First-principles data

* AlGa4P4Sb (space group R3m): r2SCAN0 computed lowest direct band-gap energy E$_{dir}$ 1.418 eV
* monoclinic TlZnInI$_2$Br$_4$ (space group C2, No. 5): DD-PBE0+SOC computed lowest direct band-gap energy E$_{dir}$ 3.428 eV
* hexagonal lanthanum nitride (space group P6$_3$/mmc, No. 194): TASK computed lowest direct band-gap energy E$_{dir}$ 1.221 eV
* monoclinic In$_2$GaAlP$_4$ (space group Pm, No. 6), uniaxial strain ∥ [010]: -2%: SCAN+rVV10 computed lowest direct band-gap energy E$_{dir}$ 1.302 eV